DFT results

* Co5WTa2 (Pmmm), external pressure of 8 GPa: r2SCAN longest distance from Co to its first shell of neighbours 2.699 Å, change in volume -2.775 %
* MgTiCdGa (Pmmm), -0.5% biaxial strain in the (010) plane: vdW-DF2 density of states within about 0.2 eV of the Fermi level 0.576 states/eV per atom, mean Fermi velocity 3.740 10⁵ m/s, energy relative to the unstrained cell 0.478 meV/atom, mean in-plane stress, positive in tension -0.601 GPa
* PdCu (Pmmn), on the lattice of PdAg: r2SCAN mean Fermi velocity 4.303 10⁵ m/s, shear modulus (Hill average) 21.71 GPa, Young's modulus (Hill average) 57.30 GPa, Poisson's ratio (Hill average) 0.320, longitudinal speed of sound in a polycrystal 3.047 km/s, transverse speed of sound in a polycrystal 1.569 km/s
* PrSCl (P4/nmm), sheared by +2.4% between the [110] and [001] axes: B3LYP largest spin moment on one atom 1.912 μB
* BNH5Br (Cmc21), constrained to the BNH5Cl lattice: HLE17 calculated band gap 6.67 eV
* Sn3PtS7Te (R3m): HLE17 hole mass (harmonic mean over directions) 0.997 m_e
* Pb4Ca2Se3S3 (P2/m): LDA (remark: without LO-TO splitting) highest zone-center phonon frequency 244 cm⁻¹
* Fe3B (I-42m), (001) biaxial strain, ε = +1.5%: r2SCAN calculated band gap 0.00 eV
* NiZrGe (Pnma), under uniaxial strain of +3% in the [100] direction: mBEEF calculated band gap 0.00 eV
* SrGe2I6 (C2/m), (001) biaxial strain, ε = +1%: LDA energy relative to the unstrained cell 0.670 meV/atom, mean in-plane stress, positive in tension 0.297 GPa
* Si2GeSn (Pmm2), (001) biaxial strain, ε = +1.5%: PBEsol volume 24.3 Å³ per atom
* Zn4S2SeTe (Aem2): DD-r²SCANH calculated band gap 2.22 eV
* AlPbRh4Sc2 (P4/mmm): PBEsol (remark: without LO-TO splitting) highest zone-center phonon frequency 315 cm⁻¹
* MnRbFrF5 (Pmmm): HSE06 (remark: doubtful) mean electron effective mass 7.82 electron masses
* HgMg4Te5 (R-3m), external pressure of 2 GPa: r2SCAN change in volume -3.581 %
* Ti6IrBi (Pm-3): HSE06 Poisson's ratio (Hill average) 0.314, longitudinal speed of sound in a polycrystal 5.252 km/s, transverse speed of sound in a polycrystal 2.733 km/s, elastic Debye temperature 355.5 K
* SnHfSe2Te2 (Cm), constrained to the HfTiSe2Te2 lattice: LDA calculated band gap 0.00 eV
* Sn3Pd4La2Si (P-4m2): r²SCAN+SOC density of states within about 0.2 eV of the Fermi level 0.505 states/eV per atom
* AlMg2NaSe4 (I-42m): PET-OMat-S (machine-learned potential) elastic constant C44 20.99 GPa, Poisson's ratio (Hill average) 0.347, longitudinal speed of sound in a polycrystal 4.243 km/s, transverse speed of sound in a polycrystal 2.051 km/s, elastic Debye temperature 228.3 K
* Hf3FeIr2 (P4/mmm): PBEsol volume 16.4 Å³ per atom
* Cd3Hg2S3Se2 (Imm2): TM (remark: doubtful: it includes the strain energy of another functional's geometry) formation energy -0.38 eV per atom
* AuHf4GeC2 (P-6m2), (0001) biaxial strain, ε = -1.5%: LDA density of states within about 0.2 eV of the Fermi level 0.456 states/eV per atom
* IrSbTe (P213), (111) biaxial strain, ε = -1%: PBEsol hole mass (harmonic mean over directions) 0.268 m_e, energy relative to the unstrained cell 3.690 meV/atom, mean in-plane stress, positive in tension -2.723 GPa
* Bi2OS2 (P4/nmm), external pressure of 2 GPa: r²SCAN+D3(BJ) mean electron effective mass 0.22 electron masses